Calculated properties

* amorphous Al2O3 with 7.2 OH per 100 Å² of surface, reaction C5H7O2* + H* → Hacac at a full inhibitor layer of acetylacetone (enol) (bound by Hacac + OH* → C5H7O2* + H2O; 3.6 per nm²), in-plane cell area 1.11 nm²: transition-state theory on r2SCAN+rVV10 (remark: this method missed its lab check on layers' densities and losses; one patch of a glass that a learned potential made; the slab has a lower form) Arrhenius activation energy in the forward direction at 250 °C 1.03 eV, log10 of the forward Arrhenius prefactor in s⁻¹ at 250 °C 13.3, log10 of the forward rate coefficient in s⁻¹ at 250 °C 3.4, log10 of the rate constant of the reverse reaction in s⁻¹ at 250 °C 7.6
* amorphous SiO2 with 4.1 OH per 100 Å² of surface, reaction C2H5O* + H* → EtOH at a full inhibitor layer of ethanol (bound by EtOH + OH* → C2H5O* + H2O; 3.4 per nm²), in-plane cell area 1.45 nm²: transition-state theory on r2SCAN+rVV10 (remark: this method missed its lab check on layers' densities and losses; a lower path may exist; one patch of a glass that a learned potential made; the products lie above the transition state; the slab has a lower form) Arrhenius activation energy in the forward direction at 250 °C 1.58 eV, log10 of the forward Arrhenius prefactor in s⁻¹ at 250 °C 12.7, log10 of the forward rate coefficient in s⁻¹ at 250 °C -2.5
* amorphous HfO2 with 6.7 OH per 100 Å² of surface, reaction C2H5O* + H* → EtOH at a full inhibitor layer of ethanol (bound by EtOH + OH* → C2H5O* + H2O; 5.9 per nm²), in-plane cell area 1.19 nm²: transition-state theory on r2SCAN+rVV10 (remark: this method missed its lab check on layers' densities and losses; one patch of a glass that a learned potential made) Arrhenius activation energy in the forward direction at 250 °C 0.48 eV, log10 of the forward Arrhenius prefactor in s⁻¹ at 250 °C 13.7, log10 of the forward rate coefficient in s⁻¹ at 250 °C 9.0, log10 of the rate constant of the reverse reaction in s⁻¹ at 250 °C 10.3, −kB d ln k_des/d(1/T) of the gaseous product at 250 °C 0.83 eV, log10 of the frequency factor for desorption of the gaseous product in s⁻¹ at 250 °C 17.3